According to HSE06 with spin-orbit coupling where it matters, over all directions, chalcopyrite MgSiP₂ in #122 (carriers: electrons) has an effective mass of electrons of 0.36 m₀.